rhombohedral ordered AlP0.5As0.5(11-20) surface (space group R3m), t_film = 9.9 Å
functional: DFT (PBE)
remark: doubtful: it includes the strain energy of another functional's geometry
specific surface energy: 0.79 J/m^2

orthorhombic ordered Sn0.5Ge0.5N(010) surface (space group Ima2), t_film = 7.7 Å
functional: MACE-MPA-0 (machine-learned potential)
specific surface energy: 0.72 J/m^2

SrCu2O3 (space group Cmmm), (100) surface, 5.9 Å film
functional: DFT (PBEsol)
specific surface energy: 0.96 J/m^2

stishovite (silica) (space group P42/mnm), (001)-oriented surface, t_film = 16.2 Å
functional: PET-OMat-S (machine-learned potential)
specific surface energy: 2.53 J/m^2
experiment: SiO2 (amorphous): mean surface energy 0.27 J/m² (surface enthalpy)